Calculated properties

compound; space group; case; theory; result; observed
ScNb2Si; No. 123; -; PBEsol; ρλ figure of merit for c-axis transport 16.53 10⁻¹⁶ Ω m²; -
rock-salt SrO; Fm-3m; +0.75% uniaxial strain along [001]; HSE06; calculated energy band gap 4.74 eV; unstrained SrO (rock-salt, Fm-3m): band gap 5.9 eV